First-principles data

Q: What does BLYP give for ordered Mg0.5Zn0.5S (P-4m2, no. 115)?
A: The energy of mixing ΔE_mix (reference states: ZnS and MgS, both in space group F-43m) is 9.642 meV/atom.

Task: estimate the LDA result for ordered Mg0.75Zn0.25S (P-43m, no. 215) (remark: doubtful: it includes the strain energy of another functional's geometry).
Answer: energy of mixing ΔE_mix (reference states: ZnS and MgS, both in space group F-43m) 12.38 meV/atom